Calculated properties

A substitutional S impurity at the Te site (site 1 of 3) in Pt$_2$Te$_3$ [R-3m, rhombohedral] (doped with 16.7% sulfur) was studied in MS-PBEl, where its mean density of states in a window of roughly ±0.4 eV centred on E$_F$ equals 0.325 states/eV per atom.